{"compound": "LiB6C", "space_group": "Amm2", "system": "neutral B vacancy (site 2 of 5), 64-atom cell, from the pure elements", "method": "MS-B86bl", "remark": "doubtful: it includes the strain energy of another functional's geometry", "formation enthalpy [eV]": 5.39}
{"compound": "In2Ga2AsSb3", "space_group": "Amm2", "system": "neutral As vacancy, 32-atom cell, from the pure elements", "method": "r2SCAN+rVV10", "remark": "doubtful: it includes the strain energy of another functional's geometry", "formation enthalpy [eV]": 2.72}
{"compound": "intermetallic CaCu₄In₈", "space_group": "C2/m", "system": "neutral In-site vacancy (V(In)) (site 1 of 4), 26-atom cell, chemical potentials of the pure elements", "method": "PET-OMat-S (machine-learned potential)", "formation enthalpy [eV]": 0.37}
{"compound": "magnesium cadmium zinc selenide Mg₄CdZnSe₆", "space_group": "P2/m", "system": "neutral Se-site vacancy (V(Se)) (site 4 of 4), 24-atom cell, chemical potentials of the pure elements", "method": "r2SCAN+SOC", "remark": "doubtful: it includes the strain energy of another functional's geometry", "formation enthalpy [eV]": 4.23}